We ran r2SCAN+rVV10 on NbSn8Pb23Te32 [No. 8] and found that its bulk modulus is 39 GPa.

We ran r²SCAN on Ti4BN2 [No. 2] and found that its bulk modulus is 216 GPa.

When Ir3FeCe2 [No. 166] is calculated with r²SCAN, the bulk modulus is 164 GPa.

We ran r²SCAN on V2TiN [No. 139] and found that its bulk modulus is 230 GPa.

We ran r²SCAN on TiVN2 [P4/mmm] and found that its bulk modulus is 283 GPa.

When Sc4CS2 [No. 166] is calculated with r2SCAN+rVV10, the bulk modulus is 105 GPa.

When Pd8Fe [No. 139] is calculated with r²SCAN, the bulk modulus is 186 GPa.

When MgPt2Ge [P63/mmc] is calculated with r²SCAN, the bulk modulus is 149 GPa.

When Zr6C5O [No. 12] is calculated with r²SCAN, the bulk modulus is 228 GPa.

We ran r²SCAN on SnNb [No. 198] and found that its bulk modulus is 141 GPa.

We ran r²SCAN on colquiriite-type GaCaLiF6 and found that its bulk modulus is 71 GPa.

We ran r²SCAN on Sm2Te3 [No. 62] and found that its bulk modulus is 54 GPa.

When Zr5CuSn3 [P63/mcm] is calculated with r2SCAN+rVV10, the bulk modulus is 121 GPa.

We ran r2SCAN+rVV10 on ordered Hg0.5Cd0.5Se [No. 122] and found that its bulk modulus is 54 GPa.

When Sr2BaSiO5 [No. 140] is calculated with r²SCAN, the bulk modulus is 94 GPa.

We ran r2SCAN+rVV10 on BiZrSc [No. 139] and found that its bulk modulus is 82 GPa.

We ran r²SCAN on V2ZnBa2O8 [No. 14] and found that its bulk modulus is 66 GPa.

We ran r²SCAN on ZnPdZr6 [No. 200] and found that its bulk modulus is 108 GPa.

We ran r2SCAN+rVV10 on ordered Ga0.25Al0.75Sb [No. 215] and found that its bulk modulus is 57 GPa.

We ran r²SCAN on GaFeMn4 [No. 8] and found that its bulk modulus is 88 GPa.

We ran r2SCAN+rVV10 on IrGdGe [No. 62] and found that its bulk modulus is 143 GPa.

When W12VIn11O48 [No. 65] is calculated with r2SCAN+U, the bulk modulus is 216 GPa.

When FeCH3PO3·H2O [No. 4] is calculated with r2SCAN+rVV10, the bulk modulus is 24 GPa.

When Al2AuTi [No. 123] is calculated with r²SCAN, the bulk modulus is 132 GPa.

When Sc3As2Se [No. 164] is calculated with r2SCAN+rVV10, the bulk modulus is 91 GPa.

When Ti3Cr2Ca3O12 [No. 230] is calculated with r2SCAN+U, the bulk modulus is 132 GPa.

We ran r2SCAN+rVV10 on CuLa2O4 [No. 64] and found that its bulk modulus is 141 GPa. In experiments on CuLa2O4 (Cmce), the bulk modulus is 113 GPa (single crystal, 297 K, from measured elastic stiffnesses, parallelepiped resonance).

We ran r²SCAN on Cd2Rh2B [No. 63] and found that its bulk modulus is 154 GPa.

When Hf2MoIn [Fm-3m] is calculated with r2SCAN+rVV10, the bulk modulus is 149 GPa.

We ran r²SCAN on Cu2BaSe2 [No. 62] and found that its bulk modulus is 63 GPa.

We ran GGA-PBEsol on TaTe4 [No. 124] and found that its bulk modulus is 39 GPa.

We ran r2SCAN+rVV10 on GeSeCl2 [No. 52] and found that its bulk modulus is 7 GPa.